DFT results

## ZnTi3CN (P-3m1), Si_C, 1 in 8
HSE06 results
substitution energy E_sub: 4.1 eV

## V3S4 (P63/m), Sn_V, 1 in 12
PET-MAD-S 1.6 (machine-learned potential) results
substitution energy E_sub: 4.0 eV

## Mg2SnGeN4 (Pmn21), In substituting for Sn, 1 in 4
r2SCAN+rVV10 results
substitution energy E_sub: 1.7 eV

## Ga6PAs5 (P31m), S_As (site 2 of 2), 1 in 15
r2SCAN results
remark: doubtful
substitution energy E_sub: 0.4 eV

## CsTlI4 (P21/c), Cl substituting for I (3-fold site), 1 in 16
PBEsol results
substitution energy E_sub: -0.4 eV

## RuLaSi2 (P21/m), Au_Ru, 1 in 8
LDA results
remark: doubtful: it includes the strain energy of another functional's geometry
substitution energy E_sub: 0.8 eV

## In6AsSb5 (P1), Cd_In (site 3 of 6), 1 in 18
PBEsol results
remark: doubtful
substitution energy E_sub: 0.4 eV

## gamma-CuTi-type TiAg, K substituting for Ti, 1 in 16
LDA results
remark: doubtful: it includes the strain energy of another functional's geometry
substitution energy E_sub: 4.6 eV

## Ag2Pd7Ba3 (C2/m), In_Ag, 1 in 6
r2SCAN-L results
remark: doubtful: it includes the strain energy of another functional's geometry
substitution energy E_sub: -0.6 eV

## LaNi6Si4 (P-6m2), Ga substituting for Si (9-fold site), 1 in 12
PBEsol results
substitution energy E_sub: 0.9 eV

## SnHfZn4O8 (P2/m), N_O (next to 2 Sn and 2 Zn), 1 in 16
PBEsol results
substitution energy E_sub: 4.5 eV

## TiSi2 (C2/c), Ta_Ti, 1 in 10
r2SCAN+SOC results
remark: doubtful: it includes the strain energy of another functional's geometry
substitution energy E_sub: 0.7 eV

## Co2NiGe2 (Pmma), Au_Co (10-fold site), 1 in 12
MACE-MPA-0 (machine-learned potential) results
substitution energy E_sub: 1.4 eV

## V7Ti (R-3m), Ta_Ti, 1 in 4
SOGGA results
remark: doubtful: it includes the strain energy of another functional's geometry
substitution energy E_sub: -0.1 eV

## β-Mn-type Al2Mo3C, W_Mo, 1 in 12
PBEsol results
substitution energy E_sub: 0.3 eV

## Mg3TiNi4 (P4/mmm), Ag substituting for Ni (9-fold site), 1 in 16
HSE06 results
remark: doubtful: it includes the strain energy of another functional's geometry
substitution energy E_sub: 1.0 eV